ZnCd2Hg3S3Te3 (Cm) was studied in PET-OMat-S (machine-learned potential), where its shear modulus (Hill average) equals 15.09 GPa, its Young's modulus (Hill average) equals 40.28 GPa, its highest zone-centre vibration of the computed cell equals 268.9 cm⁻¹, its energy of mixing from CdHgSTe and ZnHgSTe in the R3m structure equals -0.338 meV/atom, its Poisson's ratio (Hill average) equals 0.335 and its longitudinal speed of sound in a polycrystal equals 3.118 km/s.
A 2D sheet of Hf2ZrTiS8 was studied in SCAN, where its calculated band gap equals 1.14 eV.
Within DFT-LDA, a 2D sheet of molybdite (molybdenum trioxide) (number of layers: 1) is found to have an ionization potential of 8.71 eV. Experimentally, MoO3 (Pnma) has an ionisation energy of 9.5 eV.
Within r2SCAN meta-GGA, the (010) surface of Cd2HgSTe2 (Imm2) (8.9 Å film) is found to have a mean distance to the nearest neighbour of 2.657 Å, a distance between the film's outermost nuclei of 7.296 Å and a shortest distance between two atoms of 2.506 Å.
BiNbC2 (R3m) was studied in PBE+D3(BJ), where its lattice constant a equals 3.463 Å, its lattice constant c equals 21.19 Å, its density equals 7.376 g/cm³, its mean distance to the nearest neighbour equals 2.121 Å and its mean spacing of the layers equals 7.064 Å.
Within HSE06 hybrid DFT, a neutral Se-on-Te antisite (3-fold site) in a sheet of Sc4Se3Te3 (20-atom cell) is found to have an ionization potential of 6.12 eV.
Within DFT-LDA, an ordered Zr0.5Ti0.5Si2(010) slab (Amm2) (slab thickness = 5.4 Å) is found to have a density of states within about 0.2 eV of the Fermi level of 0.807 states/eV per atom.
The (100) surface of Ag3Sb (Pmmn) (4.9 Å film) was studied in DFT (PBE), where its work function equals 4.31 eV.
A neutral Zr vacancy in Li2ZrN2 (P-3m1) (45-atom cell, from the pure elements) was studied in MACE-MPA-0 (machine-learned potential), where its formation energy equals 9.77 eV.
A neutral W vacancy in WTiN2 (P-3m1) (36-atom cell) was studied in r2SCAN meta-GGA, where its density of states within about 0.4 eV of the Fermi level equals 0.356 states/eV per atom.
A neutral vacancy on the Pt sublattice in Pt2Sn3 (P63/mmc) (Sn-rich case, periodic cell with 30 atoms) was studied in SevenNet-0 (machine-learned potential), where its formation energy equals 0.02 eV.
Pb substituting for Mo in W7Mo (Pm-3) (12.5% Pb) was studied in DFT (PBEsol), where its lattice constant a equals 5.040 Å, its mean distance from the doped site to its 12 nearest neighbours equals 2.886 Å and its change in volume per atom equals 0.511 %.